RbIF6 (space group R-3) / r²SCAN shifted to the HSE06 gap / long-wavelength index of refraction: 1.66 / high-frequency dielectric constant ε_∞: 2.76 / optical constant n at 589 nm: 1.70 / optical birefringence (λ → ∞): 0.018 / birefringence value (Δn) at λ = 589 nm: 0.014 / Abbe no.: 26